{"formula": "HgZnSeTe", "sg": "P3m1", "xc": "Stillinger-Weber (force field)", "elastic constant C44 [GPa]": 20.05, "Poisson's ratio (Hill average)": 0.346, "longitudinal speed of sound in a polycrystal [km/s]": 3.380, "transverse speed of sound in a polycrystal [km/s]": 1.642, "elastic Debye temperature [K]": 181.5}
{"formula": "HgZnSe2", "sg": "P3m1", "xc": "PBE+D3(BJ)", "remark": "doubtful: it includes the strain energy of another functional's geometry", "formation energy [eV per atom]": -0.4}
{"formula": "CdZnS2", "sg": "P3m1", "case": "(11-20) surface, 7.9 Å film", "xc": "PBEsol", "mean distance to the nearest neighbour [Å]": 2.328, "distance between the film's outermost nuclei [Å]": 6.550, "shortest distance between two atoms [Å]": 2.243}
{"formula": "Sn2SiGeO8", "sg": "Imm2", "xc": "PBEsol", "hole mass (harmonic mean over directions) [m_e]": 1.361, "shear modulus (Hill average) [GPa]": 98.16, "Young's modulus (Hill average) [GPa]": 254.7, "highest zone-centre vibration of the computed cell [cm⁻¹]": 825.6, "Poisson's ratio (Hill average)": 0.297, "longitudinal speed of sound in a polycrystal [km/s]": 7.416}
{"formula": "HfTiCN(110) surface", "sg": "P4/mmm", "case": "9.0 Å thick film", "xc": "RPBE", "density of states within about 0.2 eV of the Fermi level [states/eV per atom]": 0.256}
{"formula": "SbNiO3", "sg": "R3", "case": "neutral antimony monovacancy (site 1 of 2), 40-atom simulation cell, with respect to the elemental phases", "xc": "r²SCAN+rVV10", "remark": "doubtful: it includes the strain energy of another functional's geometry", "formation energy [eV]": 1.9}
{"formula": "CoFeTaSc(110) surface", "sg": "P4mm", "case": "6.5 Å thick film", "xc": "r2SCAN", "density of states within about 0.2 eV of the Fermi level [states/eV per atom]": 0.717, "largest spin moment on one atom [μB]": 2.110}
{"formula": "TiMgB4(11-20) surface", "sg": "P6/mmm", "case": "9.0 Å thick film", "xc": "PBEsol", "density of states within about 0.2 eV of the Fermi level [states/eV per atom]": 0.327}